Simulation summary

When the reaction N-H* + MoO2Cl2 → N-MoO2Cl* + HCl at a full inhibitor layer of butanoic acid (bound by nPrCOOH + NH2* → C4H7O2* + NH3; 4.3 per nm²), less one molecule per cell, on a-Si3N4 surface bearing 4.3 NH2 groups and 4.3 NH groups per nm² (1.16 nm² surface unit cell, gas-phase pressure of 10 Pa) is calculated with transition-state theory on HSE06-D3(BJ)//r2SCAN+rVV10 (remark: not checked against measurements; its edge-sharing tetrahedra may be unusually reactive; one patch of a glass that a learned potential made; the slab has a lower form; with estimated vibrations), the Arrhenius activation energy of the reaction from the adsorbed state (400 °C) is 1.36 eV, the log10 of the rate constant of the reaction from the adsorbed state in s⁻¹ (400 °C) is 3.1, the log10 of the reverse rate constant in s⁻¹ (400 °C) is 10.5 and the log10 of the reaction probability per collision (400 °C) is -8.1.

We ran transition-state theory on HSE06-D3(BJ)//r2SCAN+rVV10 on the reaction O-H* + MoCp2H2 → O-MoH2(C5H5)* + CpH (MoCp2H2 = bis(cyclopentadienyl)dihydridomolybdenum) on methyl-functionalized amorphous SiO2 (model of SiOCH) with 2.8 Si-CH3/nm² and 1.4 OH/nm² (1.45 nm² surface unit cell, gas-phase pressure of 10 Pa) (remark: r2SCAN+rVV10 missed its lab check on sticking probabilities; one patch of a glass that a learned potential made; the slab may have a lower form) and found that its Arrhenius activation energy of the reaction from the adsorbed state (250 °C) is 1.95 eV, its log10 of the rate constant of the reaction from the adsorbed state in s⁻¹ (250 °C) is -7.2, its log10 of the reverse rate constant in s⁻¹ (250 °C) is 2.7 and its log10 of the reaction probability per collision (250 °C) is -15.8.

We ran transition-state theory on r2SCAN+rVV10 on the reaction [C2H6N]* + MoO2Cl2 → Cl* + [C2H6N]MoO2Cl at a full inhibitor layer of (dimethylamino)trimethylsilane (bound by SiMe3(NMe2) → SiC3H9* + C2H6N*; 0.8 per nm²) on bare amorphous HfO2 substrate (1.19 nm² surface unit cell, gas-phase pressure of 10 Pa) (remark: not checked against measurements; from a constrained structure, not a true saddle; one patch of a glass that a learned potential made; with estimated vibrations) and found that its Arrhenius activation energy of the reaction from the adsorbed state (400 °C) is 1.24 eV, its log10 of the prefactor of the reaction from the adsorbed state in s⁻¹ (400 °C) is 13.2, its log10 of the rate constant of the reaction from the adsorbed state in s⁻¹ (400 °C) is 4.0 and its log10 of the reaction probability per collision (400 °C) is -2.1.

We ran transition-state theory on rev-vdW-DF2//r2SCAN+rVV10 on the reaction HfCp(NMe2)3 → C11H22HfN3* + H* (by C-H scission; HfCp(NMe2)3 = (cyclopentadienyl)tris(dimethylamido)hafnium) at a full inhibitor layer of methanethiol (bound by MeSH → CH3S* + ½ H2; 6.3 per nm²) on bare ruthenium(0001) (1.57 nm² surface unit cell, gas-phase pressure of 10 Pa) (remark: not checked against measurements; an unconfirmed saddle; the inhibitors move aside, over an unknown barrier; with estimated vibrations) and found that its Arrhenius activation energy of the reaction from the adsorbed state (250 °C) is 1.66 eV, its log10 of the rate constant of the reaction from the adsorbed state in s⁻¹ (250 °C) is -7.6 and its log10 of the reaction probability per collision (250 °C) is -22.5.